Calculations on Ni3Ta [Pm-3n, cubic] with rev-vdW-DF2 yield a computed band gap of 0.00 eV.